crystal & space group & case & method & remark & result \\
\hline
chalcopyrite MgSiN2 & I-42d & -0.8% uniaxial strain along [001] & vdW-DF-cx & doubtful: it includes the strain energy of another functional's geometry & elastic strain energy -0.397 meV atom⁻¹ \\
GeSnS3Se & P3m1, no. 156 & -4.5% equibiaxial strain in (0001) & PET-MAD-S 1.6+D3(BJ) (machine-learned potential) & - & elastic strain energy 50.82 meV atom⁻¹; average in-plane normal stress (+ tensile, − compressive) -8.824 GPa \\
AlGa2In2Sb5 & R3m, no. 160 & +1.5% (0001) biaxial strain, out-of-plane dimension fixed & PBE & - & elastic strain energy 4.450 meV atom⁻¹; average in-plane normal stress (+ tensile, − compressive) 1.410 GPa \\
Zn2MgTe3 & P-4m2, no. 115 & +4.5% shear, axes [100] and [001] & PET-MAD-S 1.6 (machine-learned potential) & - & elastic strain energy 4.882 meV atom⁻¹; σ_shear 1.135 GPa \\
Cu3AuMg2 & R-3m, no. 166 & -0.75% equibiaxial strain in (0001) & SevenNet-l3i5 (machine-learned potential) & - & elastic strain energy 0.729 meV atom⁻¹; average in-plane normal stress (+ tensile, − compressive) -1.009 GPa \\
ordered Hf0.75Ti0.25N & R-3m, no. 166 & +3% (0001) biaxial strain, out-of-plane dimension fixed & PET-MAD-S 1.6 (machine-learned potential) & - & elastic strain energy 30.44 meV atom⁻¹; average in-plane normal stress (+ tensile, − compressive) 13.65 GPa \\
SnCsCl2Br & P4/mmm, no. 123 & +2% equibiaxial strain in (001) & PBEsol & - & elastic strain energy 5.596 meV atom⁻¹; average in-plane normal stress (+ tensile, − compressive) 1.159 GPa \\
Ni2Pd2SiGe3 & Pm, no. 6 & +3% (001) biaxial strain, out-of-plane dimension fixed & PET-OMat-S (machine-learned potential) & - & elastic strain energy 22.29 meV atom⁻¹; average in-plane normal stress (+ tensile, − compressive) 7.463 GPa \\
thallium gallium diselenide & I222, no. 23 & uniaxial [010] strain of +1% & PET-OMat-S (machine-learned potential) & - & elastic strain energy 0.250 meV atom⁻¹; tension-positive uniaxial stress 0.284 GPa \\
Mo5WN6 & C2/m, no. 12 & uniaxial [010] strain of -2% & PET-OMAD-S (machine-learned potential) & - & elastic strain energy 5.298 meV atom⁻¹; tension-positive uniaxial stress -8.935 GPa \\
mercury(I) chloride & I4/mmm, no. 139 & +1% equibiaxial strain in (100) & rev-vdW-DF2 & - & elastic strain energy 0.532 meV atom⁻¹; average in-plane normal stress (+ tensile, − compressive) 0.341 GPa \\
Ga2S2Te & I4_1md, no. 109 & +2.4% equibiaxial strain in (001) & PBEsol & - & elastic strain energy 5.086 meV atom⁻¹; average in-plane normal stress (+ tensile, − compressive) 1.425 GPa \\
TiO2 & P6222 & +2% biaxial strain in the (10-10) plane, other dimensions held & PBE & - & elastic strain energy 7.854 meV atom⁻¹; average in-plane normal stress (+ tensile, − compressive) 3.300 GPa \\
rocksalt lead telluride & Fm-3m, no. 225 & +0.5% equibiaxial strain in (001) & PBE & - & elastic strain energy 0.569 meV atom⁻¹; average in-plane normal stress (+ tensile, − compressive) 0.537 GPa \\
ZrCr2CN2 & I4mm, no. 107 & -3.6% (001) biaxial strain, out-of-plane dimension fixed & PET-OMat-S (machine-learned potential) & - & elastic strain energy 44.29 meV atom⁻¹; average in-plane normal stress (+ tensile, − compressive) -21.07 GPa \\
Sn3CaSe2S2 & P4/mmm, no. 123 & +1% equibiaxial strain in (001) & PBEsol & - & elastic strain energy 2.281 meV atom⁻¹; average in-plane normal stress (+ tensile, − compressive) 1.435 GPa \\
Al3Ga4ScN8 & Pm, no. 6 & -3% strain along [100], no Poisson relaxation & PET-OMat-S (machine-learned potential) & - & elastic strain energy 10.29 meV atom⁻¹; tension-positive uniaxial stress -9.558 GPa \\
WO3 & Pm-3m & +0.75% biaxial strain in the (110) plane & PBEsol & - & elastic strain energy 2.031 meV atom⁻¹; average in-plane normal stress (+ tensile, − compressive) 3.285 GPa \\
NbKSe2 & P6_3/mmc, no. 194 & -3% equibiaxial strain in (0001) & PBE & - & elastic strain energy 18.64 meV atom⁻¹; average in-plane normal stress (+ tensile, − compressive) -4.339 GPa \\
Sr2ZnN2 & I4/mmm & +2% biaxial strain in the (100) plane & PET-OMAD-S+D3(BJ) (machine-learned potential) & - & elastic strain energy 6.722 meV atom⁻¹; average in-plane normal stress (+ tensile, − compressive) 3.006 GPa \\
Co4GeSi3 & R3 & +1.5% shear strain between [0001] and [11-20] & PBEsol & - & elastic strain energy 0.883 meV atom⁻¹; σ_shear 1.732 GPa \\
aluminum niobate & Pbcn, no. 60 & -1.2% equibiaxial strain in (001) & PBEsol & - & elastic strain energy 3.727 meV atom⁻¹; average in-plane normal stress (+ tensile, − compressive) -5.033 GPa \\
MoCoNiSi6 & I4mm & +1.5% biaxial strain in the (001) plane & PET-OMAD-S (machine-learned potential) & - & elastic strain energy 3.804 meV atom⁻¹; average in-plane normal stress (+ tensile, − compressive) 2.957 GPa \\
Cd6S5Se & Cm & +3% biaxial strain in the (001) plane, other dimensions held & RPBE & - & elastic strain energy 15.23 meV atom⁻¹; average in-plane normal stress (+ tensile, − compressive) 2.707 GPa \\
GeBiSb3Te7 & P3m1, no. 156 & -1.2% equibiaxial strain in (0001) & rev-vdW-DF2 & - & elastic strain energy 2.044 meV atom⁻¹; average in-plane normal stress (+ tensile, − compressive) -0.856 GPa \\
RuPd3Pt2Si3 & Pm, no. 6 & uniaxial [100] strain of -1.5% & PET-OMat-S (machine-learned potential) & - & elastic strain energy 1.442 meV atom⁻¹; tension-positive uniaxial stress -2.071 GPa \\
Fe4CoNi & Pm & +4.5% shear strain between [100] and [010] & PET-OMat-S (machine-learned potential) & - & elastic strain energy 4.641 meV atom⁻¹; σ_shear 2.869 GPa \\
ordered Sn0.25Si0.75 & Pmma, no. 51 & uniaxial [010] strain of +1.5% & SevenNet-0 (machine-learned potential) & - & elastic strain energy 1.241 meV atom⁻¹; tension-positive uniaxial stress 1.142 GPa \\
ordered Ga0.25In0.75N & P3m1, no. 156 & +5.4% shear, axes [11-20] and [0001] & GFN1-xTB (tight binding) & - & elastic strain energy 3.918 meV atom⁻¹; σ_shear 1.440 GPa \\
ordered Zr0.6Ti0.4N & C2/m, no. 12 & -4.5% (100) biaxial strain, out-of-plane dimension fixed & SevenNet-0 (machine-learned potential) & - & elastic strain energy 116.7 meV atom⁻¹; average in-plane normal stress (+ tensile, − compressive) -41.81 GPa \\
Pb6S3SeTe2 & C2/m, no. 12 & uniaxial [100] strain of -1.6% & PBE & - & elastic strain energy 1.108 meV atom⁻¹; tension-positive uniaxial stress -0.724 GPa \\
TiAl2 & Cmmm & +1% uniaxial strain along [010] & PET-OMAD-S (machine-learned potential) & - & elastic strain energy 0.697 meV atom⁻¹; tension-positive uniaxial stress 1.510 GPa \\